First-principles data

a near-interface Ga dangling bond (3 × N back bonds) with NH2 added, Si3N4 on polar Al0.25Ga0.75N faces (in Al0.25Ga0.75N, 0.6 Å from the metal-polar Al0.25Ga0.75N(0001)/Si3N4 interface (no. 1)) was studied in HISS (remark: one site in one model; the site was built around H, so may be tight; a lower structure may be missing; the passivant also bonds to other atoms; its depth differs with its charge; not checked against measurements), where its NH2-radical binding energy (bound if >0), q = 0 before and after binding equals 4.74 eV and its Eb relative to an isolated NH2 radical (positive if bound), EF at midgap of Al0.25Ga0.75N equals 3.67 eV.